Calculated properties

With DFT-LDA, we obtain for Cd$_{2}$CsBO$_{3}$BrCl [R3] a calculated smallest direct gap of 3.069 eV. With optB88-vdW, we obtain for VTaMgO$_{2}$F$_{8}$ [Cm] a calculated smallest direct gap of 2.314 eV. With DFT (PBEsol), we obtain for rock-salt CaO [Fm-3m] (-1.5% uniaxial strain along [110]) a calculated smallest direct gap of 3.872 eV. When unstrained CaO (NaCl structure, Fm-3m) is measured, the smallest direct gap is 6.88 eV (2 K, at X). With B1WC, we obtain for CdAlPS [R3m] a calculated smallest direct gap of 2.739 eV. Calculations on NaPS$_{2}$ [R3m] with LC-ωPBE yield a calculated smallest direct gap of 6.263 eV. Calculations on Sn$_{2}$HfBa$_{3}$O$_{9}$ [P-3m1] with DD-r2SCANH yield a calculated smallest direct gap of 5.712 eV. Calculations on AgAcOS [P4/nmm] with CAM-B3LYP yield a calculated smallest direct gap of 4.924 eV, a shear modulus (Hill average) of 33.64 GPa, a Young's modulus (Hill average) of 87.04 GPa, an elastic constant C11 of 145.5 GPa, an elastic constant C12 of 40.62 GPa and an elastic constant C13 of 46.81 GPa. Calculations on arsenopyrite-type IrN$_{2}$ (uniaxially strained by +2.4% along [010], zero transverse strain) with rVV10 yield a calculated smallest direct gap of 1.055 eV.